Simulation summary

With DFT (r2SCAN), we obtain for InAl4P4As (space group R3m) (-1% uniaxial strain along [1-100]) (remark: without LO-TO splitting) a highest zone-center phonon frequency of 473 cm-1.